Task: estimate the RPBE + defect scattering theory result for the (F_i + V_Sc) complex in scandium trialuminide (Pm-3m) (remark: not checked against measurements).
Answer: residual resistivity increase per at.% of defects, dilute limit 21.6 μΩ cm per at.%

Task: estimate the LAK + defect scattering theory result for the rearranged defect that began as C on Al's site in Al3Ir (P63/mmc) (initial configuration on aluminum site 4f) (remark: not checked against measurements; the lattice has imaginary phonons in one or more functionals; may not be converged with the cell's size; a host atom left its site as it relaxed; may depend on the cell's size; another form has nearly the same energy).
Answer: direction-averaged residual resistivity per atomic percent in the dilute limit 122 μΩ cm per at.%

Q: What does PBEsol + defect scattering theory give for Cl at a vacancy of Os near Os on Al's site in OsAl (Pm-3m) (remark: not checked against measurements; spin-orbit coupling would change it)?
A: The residual resistivity increase per at.% of defects, dilute limit is 15.3 μΩ cm per at.%.

Q: What does RPBE + defect scattering theory give for the (N_i + V_Al) complex in PtAl (P213) (remark: not checked against measurements; only the initial slope, as a whole at.% may add far less; spin-orbit coupling would change it; only metastable, as the same atoms are lower as a pair; another form has nearly the same energy)?
A: The residual resistivity increase per at.% of defects, dilute limit is 114 μΩ cm per at.%.